Computed values

1. Ti2Sn3O10 (space group No. 35), 600 K: DFT-r2SCAN lattice contribution to the thermal conductivity along a within one grain of size 100 nm 3.0 W/m·K, lattice thermal conductivity κL of an individual 100 nm crystallite along the b axis 2.8 W/m·K, κL along c in a single 100 nm grain 2.9 W/m·K
2. Na2BeGeO4 (space group No. 14), 300 K: DFT-r2SCAN lattice contribution to the thermal conductivity along a within one grain of size 100 nm 3.4 W/m·K, lattice thermal conductivity κL of an individual 100 nm crystallite along the b axis 2.8 W/m·K, κL along c in a single 100 nm grain 2.5 W/m·K